With r²SCAN+rVV10, we obtain for the MoSe₂(101̄0) surface in P31m, #157 a surface energy of 0.63 J/m². With r2SCAN meta-GGA, we obtain for the (210) surface of Ag2PdWS4 in P-42m (remark: may be polar) a surface energy of 0.28 J/m². Calculations on the (12-1) surface of Ca2ScTaO6 in P21/m with r2SCAN meta-GGA yield a surface energy of 1.35 J/m². With r2SCAN meta-GGA, we obtain for the HfTaP₂(101̄0) surface in P6₃/mmc, #194 a surface energy of 0.95 J/m². With r2SCAN meta-GGA, we obtain for the MgCrIrS₄(110) surface in Imma, #74 a surface energy of 0.92 J/m². With r²SCAN+rVV10, we obtain for the (110) surface of InBP2 in I-42d a surface energy of 1.06 J/m². Calculations on the Li₅AsO₅(010) surface in C2/m, #12 with r2SCAN meta-GGA yield a surface energy of 0.41 J/m². Calculations on the RbScS₂(101̄7) surface in R3̄m, #166 with r2SCAN meta-GGA yield a surface energy of 0.42 J/m². With r2SCAN meta-GGA, we obtain for the Ti₃ON(101̄7) surface in R3̄, #148 a surface energy of 2.18 J/m². With r²SCAN+rVV10, we obtain for the (20-3) surface of Sr3GeS2 in C2/m (remark: may be polar) a surface energy of 0.79 J/m². Calculations on the (001) surface of TiNbS in P4/nmm with r²SCAN+rVV10 yield a surface energy of 0.31 J/m². Calculations on the A15 Ta₃Sb(321) surface with r2SCAN meta-GGA yield a surface energy of 2.14 J/m².